Computed values

CsSiN in P4/nmm, No. 129; DFT (r2SCAN) (remark: doubtful: the cells may differ in a second way, such as a distortion that only some of them made, so their differences needn't come from the stated change); CBM effective mass 4.58 m₀
Cd<sub>2</sub>SeO in P-4m2, No. 115; hybrid DFT (HSE06); CBM effective mass 0.10 m₀
C10H14N4O3 in P-1; TASK; CBM effective mass 2.08 m₀
In<sub>4</sub>AlP<sub>2</sub>Sb<sub>3</sub> in C2, No. 5, +3.6% shear strain between [001] and [010]; DFT (PBEsol) (remark: doubtful: the gap is so narrow that the bands may be inverted); CBM effective mass 0.03 m₀